DFT results

According to DFT (r2SCAN), Co2PdCuO in P4/mmm (remark: doubtful: the cell isn't fully relaxed) has an electronic DOS in a window of about ±0.4 eV centered on the Fermi energy of 1.082 states/eV per atom, a spin polarization near the Fermi level of -78.56 %, a largest single-site spin moment (m_max) of 1.695 μB and a ΔE_mix vs. Pm-3m Pd3CuO and Pm-3m Co3CuO of 32.71 meV atom⁻¹.
According to DFT (r2SCAN), a (010)-oriented surface of barium nickel fluoride in Cmc21 (21.6 Å film) has an ionization potential (IP) of 6.52 eV.
According to PET-OMAD-S (machine-learned potential), Zr3Si2Ge in C2/c has a K_0 of 131 GPa.
At the DFT (r2SCAN) level, a (001)-oriented surface of yttrium(III) telluride in Fddd (12.9 Å film) shows an ionization potential (IP) of 5.23 eV.
At the DFT-PBEsol level, Ta_Ca in calcium tungstate in C2/c (1 in 4) (remark: doubtful: it relaxed to a cell whose proportions differ from the given one's by over 8%) shows a substitution energy of 4.85 eV.
According to SCAN+rVV10, Ba2Mg6Ge3 in P-62m has a calculated E_g of 0.00 eV.
According to EAM (force field), a (110)-oriented surface of Ti5TaCo4 in P4/mmm (4.2 Å film) has an E_surf of 1.70 J/m².
According to MACE-MPA-0 (machine-learned potential), the (001) surface of ScNiP in Pnma (10.5 Å film) has an E_surf of 1.82 J/m².
At the SCAN+rVV10 level, a (100)-oriented surface of CaAuGa in C2/m (7.7 Å film) shows a vacuum work function of 2.97 eV.
At the DFT (LDA) level, a sheet of LuInI6 in C2 (1 layer) shows an electron affinity of 4.92 eV.
At the DFT-PBEsol level, a (11-20)-oriented surface of Zr4InGeN2 in P-6m2 (8.1 Å film) shows an electronic DOS in a window of about ±0.2 eV centered on the Fermi energy of 0.538 states/eV per atom.
According to HISS, neutral Ni_Sn in HfRhNiSn in F-43m (32-atom cell) has an electronic DOS in a window of about ±0.4 eV centered on the Fermi energy of 0.436 states/eV per atom.
According to DFT (r2SCAN), a (10-10)-oriented surface of MgLaPd2Ge2 in P-3m1 (3.7 Å film) has a vacuum work function of 4.13 eV.
According to DFT-PBEsol, the (101) surface of Zr5RuFe4 in P4/mmm (9.3 Å film) has a net magnetic moment μ of 0.38 Bohr magnetons per atom.
At the DFT (LDA) level, a neutral Si-on-Sn antisite (site 2 of 2) in SnSi5 in P3m1 (36-atom cell) shows an electronic DOS in a window of about ±0.4 eV centered on the Fermi energy of 0.098 states/eV per atom.
According to r2SCAN+D3(BJ), Pb_Li (next to 4 Li and 4 Si) in Li2ZnSi in F-43m (1 in 16) has a calculated maximum gap around the Fermi energy of 0.227 eV and a calculated energy of the lowest unoccupied state relative to the highest occupied state of 0.000 eV.
According to WC, ZrRhCuIn in F-43m (remark: doubtful: it includes the strain energy of another functional's geometry) has an E_f of -0.46 eV per atom.
At the DFT-PBEsol level, Sn_Ga in Ta2MoGa in P4/mmm (1 in 8) shows a substitution energy of 0.86 eV.
At the DFT-PBEsol level, a (010)-oriented surface of B4PAs2Sb in Cm (3.4 Å film) shows an ionization potential (IP) of 5.30 eV.
At the hybrid DFT (HSE06) level, Ge2STe in P21/m shows an E_f of -0.09 eV per atom.
According to DFT-PBEsol, neutral N_i in RhCu7 in Fm-3m (32-atom cell, Rh-rich) has a ΔE_f of 1.42 eV.
At the DFT (r2SCAN) level, Mg_Ag (site 1 of 3) in Sc6IrAg5 in Immm (1 in 10) shows an a of 4.768 angstrom, a lattice constant b of 6.843 angstrom, a lattice parameter c of 14.32 angstrom, a mean dopant–neighbour distance over the 14 closest atoms of 3.127 angstrom and an atomic volume change ΔΩ/Ω_0 of 0.880 %.
At the DFT (r2SCAN) level, Pt substituting for Pd (15-fold site) in V3Pd4 in Cmmm (1 in 16) shows a substitution energy of -0.49 eV.
At the r2SCAN+D3(BJ) level, Ba substituting for Cs (8-fold site) in Cs2Te3 in Cmc21 (25% Ba) shows a calculated maximum gap around the Fermi energy of 0.470 eV and a calculated energy of the lowest unoccupied state relative to the highest occupied state of 0.000 eV.
At the DFT (r2SCAN) level, Ta_W in a sheet of WMoTe4 (1 in 6) (remark: doubtful) shows a substitution energy of -0.86 eV.
At the DFT-PBEsol level, CsTlTeSe2 in C2/m (remark: without LO-TO splitting) shows an ω_max(Γ) of 179 cm^-1.
At the DFT (r2SCAN) level, Ga_B (9-fold site) in Fe3B4 in Immm (1 in 20) shows an a of 2.926 angstrom, a lattice constant b of 3.004 angstrom, a lattice parameter c of 12.88 angstrom, a mean dopant–neighbour distance over the 2 closest atoms of 2.038 angstrom and an atomic volume change ΔΩ/Ω_0 of 4.466 %.
According to DFT-PBEsol, the (11-20) surface of BaTaRhO6 in P312 (5.3 Å film) has a largest single-site spin moment (m_max) of 0.000 μB.
According to DFT (r2SCAN), Cr_Hf (site 1 of 2) in CaHf4S8 in R-3m (1 in 8) has an a of 7.245 angstrom, a lattice parameter c of 19.95 angstrom, a mean dopant–neighbour distance over the 6 closest atoms of 2.522 angstrom and an atomic volume change ΔΩ/Ω_0 of 0.487 %.
At the r2SCAN+D3(BJ) level, Hf3VS2Se6 in Cm shows an a of 13.66 angstrom, a lattice constant b of 3.679 angstrom and a lattice parameter c of 12.57 angstrom.
At the DFT-PBEsol level, In_Ge (next to 3 Ge and 1 Sn) in Sn3Ge2 in Cm (1 in 12) shows an electronic DOS in a window of about ±0.4 eV centered on the Fermi energy of 0.155 states/eV per atom.
At the rMS-RPBEl level, Mo_Ga in D03 Fe3Ga (1 in 8) (remark: doubtful: it includes the strain energy of another functional's geometry) shows a substitution energy of 0.56 eV.